DFT results

| Formula | Space group | Case | Method | Remark | Initial-state Sn 3d BE shift vs. the perfect crystal (avg. of 4 atoms, 4.5 Å from defect center) [eV] | Initial-state Sn 3d BE shift vs. pristine bulk (one atom, 4.7 Å from defect center) [eV] | Initial-state Sn 3d BE shift vs. pristine bulk (one atom, 4.9 Å from defect center) [eV] |
|---|---|---|---|---|---|---|---|
| rutile SnO2 | P42/mnm, No. 136 | Nb atom occupying a Sn lattice site complexed with a Zn atom occupying a Sn lattice site, charge -1 | r²SCAN | such values missed their lab check, which had only other elements | -0.39 | -0.66 | -0.24 |